DFT results

[HSE06] monoclinic HfO2 in P21/c, interstitial Ta, net spin 1 μB at charge +2 and 0 μB at charge +1 (remark: the host also self-traps holes; such energies were too low in their lab check): vertical emission energy if radiative (hole capture at charge +1) = 3.36 eV, vertical photoionization energy (hole release from charge +2) = 4.86 eV